r2SCAN predicts that BCl2CsO3Zn2 (No. 155) (biaxial ε_∥ = -1%, (0001) plane) has a calculated electronic band gap of 4.36 eV. HSE06 predicts that AsIn2P (No. 156) (biaxial ε_∥ = +1.2%, (0001) plane) has a calculated min. direct gap of 0.550 eV.